m-hafnium oxide, technetium atom occupying a hafnium lattice site, q = -2, S = 1/2, approximately C1 symmetry
functional: DD-PBE0 on HSE06 geometries
total hafnium spin population: 0.00 electrons
total oxygen spin population: 0.13 electrons
total technetium spin population: 0.88 electrons